First-principles data

formula  case  theory  remark  min E_seg vs. substitutional solute in bulk Mo (E_seg < 0: segregation favored) [eV]
Y at the bcc Mo Σ13 (431)[-111] symmetric tilt boundary  one solute atom per 1.01 nm²  DFT (r2SCAN)  this method missed its lab check  -1.67